DFT results

When FeCoBe₆ (space group #225) is calculated with r2SCAN, the density is 4.10 g/cm³, the cohesive energy is 4.19 eV/atom and the states at Fermi level is 0.296 per eV per atom.